Within DFT (PBEsol), As substituting for S (site 5 of 5) in Zn6S5Se (space group P3m1) (1 in 20) (remark: doubtful: the moment doesn't fit the electron count, so bands are partly filled on this k-mesh) is found to have a total magnetic moment per cell of 0.552 Bohr magnetons and a highest spin moment of any atom of 0.119 Bohr magnetons.
Within r2SCAN+D3(BJ), P incorporated on the Se sublattice in tetragonal Cd3S2Se (space group I-4m2, no. 119) (1/5 substitution) is found to have a total magnetic moment per cell of 1 Bohr magnetons and a highest spin moment of any atom of 0.243 Bohr magnetons.